Simulation summary

| Crystal | Space group | System | Method | Result |
|---|---|---|---|---|
| MgAl2O4 spinel | Fd-3m | Ga on Mg's site | DD-RSH-CAM | shortest Ga–O bond length, q = +1 1.85 Å; Ga off-site displacement, q = +1 0.00 Å; shortest Ga–O bond length, q = -1 2.15 Å; Ga off-site displacement, q = -1 0.01 Å |
| rhombohedral BaTiO3 | R3m | Ga on Ba's site | HSE06 | shortest Ga–O bond length, q = +1 1.90 Å; Ga off-site displacement, q = +1 1.32 Å; shortest Ga–O bond length, q = -1 2.46 Å; Ga off-site displacement, q = -1 0.35 Å |
| ordered Hf0.5Zr0.5O2 | Cmmm | zirconium-site gallium (GaZr) | r²SCAN | shortest Ga–O bond length, q = +2 1.81 Å; Ga off-site displacement, q = +2 0.64 Å; shortest Ga–O bond length, q = 0 1.98 Å; Ga off-site displacement, q = 0 0.08 Å |